Simulation summary

Formula & Space group & System & Functional & Remark & Result \\
\hline
Zr5Si4 & P63/mcm, no. 193 & neutral Si vacancy defect (v_Si) (8-fold site), Si-rich case, periodic cell with 36 atoms & DFT (r2SCAN) & - & defect formation energy 0.99 eV \\
Zr2NiZn3 & P63/mmc, no. 194 & - & hybrid DFT (HSE06) & - & theoretical band gap 0.00 eV \\
In7GaAs4Sb4 & Pm & Te substituting for As (site 4 of 4), 1 in 8 & hybrid DFT (HSE06) & - & theoretical HOMO-LUMO energy gap ΔEHL 0.000 eV \\
T′-phase lanthanum cuprate & - & Pd substitutional on Cu (Pd_Cu), substitution level 1/5 & DFT (r2SCAN) & - & lattice constant a 4.004 angstrom; unit-cell edge length c 12.62 angstrom; average bond length at the dopant site (4 nearest neighbors) 2.081 angstrom; ΔV_atom/V_atom 0.649 % \\
Na3SmBr6 & R-3, no. 148 & I substitutional on Br (I_Br), 16.7% I doping & DFT-PBEsol & - & lattice constant a 7.431 angstrom; unit-cell edge length c 20.49 angstrom; average bond length at the dopant site (4 nearest neighbors) 3.181 angstrom; ΔV_atom/V_atom 3.470 % \\
FeCo5Ni12 & Cmmm, no. 65 & - & HSE12 & - & net magnetic moment μ 1.27 μB per atom \\
TiV4Pt5 & P4/mmm, no. 123 & - & r2SCAN+D3(BJ) & doubtful: it includes the strain energy of another functional's geometry & heat of formation -0.68 eV atom⁻¹ \\
YTlSeTe & R3m, no. 160 & Zr substitutional on Y (Zr_Y), substitution level 1/7 & DFT (r2SCAN) & - & lattice constant a 4.258 angstrom; unit-cell edge length c 24.34 angstrom; average bond length at the dopant site (6 nearest neighbors) 2.887 angstrom; ΔV_atom/V_atom -1.467 % \\
AlGeTe3 & P-31m, no. 162 & - & rVV10 & - & frequency of the lowest Γ-point optical mode (negative values denote imaginary frequencies) 52.41 cm-1 \\
Cd2Zn4S5Se & R3m & - & DFT (r2SCAN) & - & theoretical largest eigenvalue gap in the neighborhood of the Fermi level 1.136 eV; theoretical HOMO-LUMO energy gap ΔEHL 1.136 eV \\
Hf3Ta2NbN6 & P3m1 & - & r2SCAN+SOC & - & density of states within about 0.4 eV of the Fermi energy 0.277 states/eV per atom \\
TiCrIrZn & F-43m & (110) surface, 6.4 Å film & PBEsol+DMFT & - & largest screened d-shell local moment in the paramagnetic phase 4.106 Bohr magnetons; largest instantaneous d-electron local moment 4.228 Bohr magnetons \\